Calculations on the Σ27 (115)[1-10] symmetric tilt GB in fcc Cu containing W (with 1.0 solute atoms per square nanometre) with DFT (PBEsol) (remark: the same calculation in r2SCAN missed its lab check; may depend on the cell's size) yield a minimum segregation energy over all sites, relative to the most stable bulk Cu site (negative if bound) of -0.42 eV.